DFT results

1. K2BaSrI6 [R3], -1% biaxial strain in the (0001) plane: GGA-PBEsol V/N 48.2 Å³ per atom
2. BaLaZn4 [P6/mmm]: r²SCAN+SOC V/N 25.4 Å³ per atom
3. BaSr2As2 [P-3m1]: GGA-PBEsol (remark: doubtful: two programs disagree under PBEsol) calculated bandgap 1.31 eV
4. Hf4C2SbTe [P-6m2]: rVV10 formation energy -0.72 eV atom⁻¹
5. Mg2ZrN2 [P-3m1], [0001] axis strained by -3%, remaining dimensions unchanged: LDA (VWN) calculated bandgap 0.00 eV
6. MgSiPSb [Cc]: r²SCAN mean bond length at the Sb site for 4-fold coordination 2.697 Å
7. In2Ga2AlN5 [Imm2]: PET-OMAD-S+D3(BJ) (machine-learned potential) elastic Debye temperature θ_D 505.1 K
8. BaSrAl4 [Imm2]: PET-OMat-S (machine-learned potential) incompressibility 40 GPa